formula, symmetry, case, theory, remark, result
HfZrO4, Pc, "Sc on Hf's site, net spin 2 μB at charge +1 and 1 μB at charge 0", HSE06, the same atoms are lower as another defect; the host also self-traps holes; such energies were too low in their lab check, vertical absorption energy for exciting a valence band electron to the defect at charge +1 1.77 eV
monoclinic ZrO2, P21/c, "Mn on Zr's site, net spin 1 μB at charge +2 and 2 μB at charge +1", r²SCAN, the spin is unsure; may be a broken-symmetry spin state; one charge would lose its carrier to a band; the host also self-traps holes; such energies were too low in their lab check, vertical absorption energy for exciting a valence band electron to the defect at charge +2 0.49 eV
Si2N2O, Cmc21, "O on N's site, net spin 0 μB at charge -1 and 1 μB at charge -2, in a metastable form at charge -2", HISS, one charge is never the lowest (negative U); such values missed their lab check, vertical electron photoionization energy of the defect in charge state -2 1.97 eV; vertical photoluminescence energy for hole capture at charge -2 5.46 eV
c-Si, -, "substitutional indium dopant complexed with a substitutional tellurium dopant, net spin 0 μB at charge +1 and 1 μB at charge 0", r²SCAN, depends on the cell's size; such energies were too low in their lab check, vertical electron photoionization energy of the defect in charge state 0 0.08 eV; vertical photoluminescence energy for hole capture at charge 0 0.69 eV; vertical absorption energy for exciting a valence band electron to the defect at charge +1 0.74 eV
monoclinic HfO2, P21/c, "substitutional lutetium impurity at the hafnium site complexed with a substitutional lutetium impurity at the hafnium site, net spin 1 μB at charge -1 and 0 μB at charge -2, in a metastable form at charge -2", HSE06, one charge is never the lowest (negative U); the pair isn't bound at some charges; the host also self-traps holes; such energies were too low in their lab check, vertical absorption energy for exciting a valence band electron to the defect at charge -1 2.20 eV
sapphire (Al2O3), -, "substitutional arsenic impurity at the aluminum site, net spin 0 μB at charge -2 and 1 μB at charge -3", HSE06, one charge is never the lowest (negative U); such energies were too low in their lab check, vertical electron photoionization energy of the defect in charge state -3 2.45 eV; vertical photoluminescence energy for hole capture at charge -3 5.67 eV
wurtzite GaN, P63mc, "As on N's site next to F on N's site, net spin 0 μB at charge +2 and 1 μB at charge +1, in a metastable form at charge +2", DD-r2SCAN, one charge is never the lowest (negative U); such values missed their lab check, vertical electron photoionization energy of the defect in charge state +1 2.53 eV; vertical photoluminescence energy for hole capture at charge +1 1.16 eV
hexagonal La2O3, -, "substitutional antimony impurity at the lanthanum site, net spin 0 μB at charge 0 and 1 μB at charge -1", HISS, one charge is never the lowest (negative U); such values missed their lab check, vertical electron photoionization energy of the defect in charge state -1 2.87 eV